DFT results

We ran B2GP-PLYP-D3(BJ)//ωB97X-D3(BJ) on the gas-phase dissociative electron attachment e⁻ + RhCp(thf) → RhCp⁻ + THF (thf: tetrahydrofuran) (remark: not checked against measurements) and found that its reaction threshold energy from thermochemistry at 0 K is 0.22 eV.
When the gas-phase dissociative electron attachment e⁻ + Ir(hfac)(C2H4)2 → Ir(C2H4)2 + hfac⁻ (hfac: hexafluoroacetylacetonato) is calculated with B2GP-PLYP-D3(BJ)//ωB97X-D3(BJ) (remark: not checked against measurements), the reaction threshold energy from thermochemistry at 0 K is 0.23 eV.